DFT results

Crystal	Symmetry	Theory	E_form [eV/atom]
monoclinic BaSiN2	C2/c	DFT (r2SCAN)	-1.23
LiMg2B4	Immm	DFT (r2SCAN)	-0.03
cubic BaSrHfSnO6	F-43m	hybrid DFT (HSE06)	-2.86
monoclinic Al2BP3O12	C2	DFT (r2SCAN)	-2.71
tetragonal LiScSiAs	P4/nmm	DFT (r2SCAN)	-0.79
trigonal Ti2CF2	P-3m1	DFT (PBEsol)	-2.25
cubic Cs2TlIrCl6	Fm-3m	DFT (PBEsol)	-1.29
triclinic B2P2O7F2	P1	DFT (r2SCAN)	-2.53